Calculations on the (100) surface of KNaLaNbO5 (P4/nmm) (5.8 Å film) with r2SCAN+rVV10 yield a surface energy γ of 1.02 J/m^2.
Calculations on a (010) film of Cs4PtO4 (about 13 Å thick (on the ordered crystal's own axes), with Se for the outermost O) with r²SCAN yield an electron affinity of 3.89 eV.
With r²SCAN, we obtain for Al substituting for Ga in Ca2IrGaO6 (C2/m) (1 in 4) a cell parameter a of 9.335 Å, a b of 5.383 Å, a lattice parameter c of 5.446 Å, a mean distance between the dopant and its 6 nearest neighbours of 1.911 Å and a change in average atomic volume of -1.038 %.
With HSE06, we obtain for the (101) surface of Hf2Cu2Ga (P4/mbm) (13.2 Å film) (remark: doubtful: it includes the strain energy of another functional's geometry) a surface energy γ of 2.05 J/m^2.
With vdW-DF-C09, we obtain for AlPt3Fe2 (Cmmm) (remark: doubtful: it includes the strain energy of another functional's geometry) an E_f of -0.46 eV per atom.
Calculations on a neutral manganese vacancy in MnTiO4 (P2/c) (24-atom host supercell) with LDA (remark: not the ground state) yield a net spin magnetization integrated over the cell of 5 μ_B and a maximum site-projected spin moment of 2.362 μ_B.
Calculations on a silver dopant on a copper site in Ga2CuSc (Cmcm) (substituted fraction x = 1/8) with PET-OMAD-S (machine-learned potential) yield an energy of substitution of 0.41 eV.
With PBEsol, we obtain for the (100) surface plane of Mo3Ta4 (C2/m) (slab thickness = 10.1 Å) a WF of 4.19 eV.
Calculations on a neutral germanium vacancy (next to 2 Ge, 1 Ir and 5 Pt) in Pt3IrGe4 (Pm) (32-atom host supercell) with r²SCAN yield a N(E) within ~0.4 eV of EF of 0.266 states/eV per atom.
With PBEsol, we obtain for a neutral fluorine vacancy in a sheet of zirconium(IV) fluoride (40-atom host supercell) a thickness between the outermost atoms of 2.414 Å, an average nearest-neighbor outward relaxation at the defect site of 0.253 Å and a maximum host-atom displacement of 0.547 Å.
With rev-vdW-DF2, we obtain for Sc4S5Se (C2/m) (remark: doubtful: it includes the strain energy of another functional's geometry) an E_f of -1.99 eV per atom.
With HSE06, we obtain for the (110) surface plane of barium calcium tungsten oxide (Fm-3m) (slab thickness = 8.9 Å) a valence band maximum below the vacuum level of 6.18 eV.
With HSE06+BSE, we obtain for WLi2NaO3F3 (R3) a binding energy of the lowest Q = 0 exciton of 3.123 eV, a lowest dipole-allowed exciton energy of 4.010 eV and a BSE refractive index at 589 nm of 1.764.
With r²SCAN, we obtain for SrAs2SeS3 (P1) a nearest-neighbor distance averaged over Se atoms of 2.490 Å.
Calculations on a manganese dopant on a tungsten site (next to 6 Mo and 2 W) in MoW2 (C2/m) (substituted fraction x = 1/16) with r²SCAN yield a N(E) within ~0.4 eV of EF of 0.487 states/eV per atom, a spin polarization near the Fermi level of 9.25 %, a net spin magnetization integrated over the cell of 2.502 μ_B and a maximum site-projected spin moment of 3.354 μ_B.
Calculations on an ultrathin sheet of TaZr2S6 (C2/m) (thickness 1 layer) with TM (remark: doubtful: it includes the strain energy of another functional's geometry) yield an E_f of -1.41 eV per atom.